First-principles data

Formula & Space group & Method & Result \\
\hline
YMg$_2$Si$_2$ & P4/mmm & WC & near-Fermi-level density of states (DOS, window half-width ≈ 0.2 eV) 0.359 states/eV per atom \\
Li$_8$Cr & I4/mmm & HSE & near-Fermi-level density of states (DOS, window half-width ≈ 0.2 eV) 0.294 states/eV per atom; spin polarisation in the vicinity of the Fermi level -13.22 %; maximum atom-resolved spin moment 4.533 Bohr magnetons \\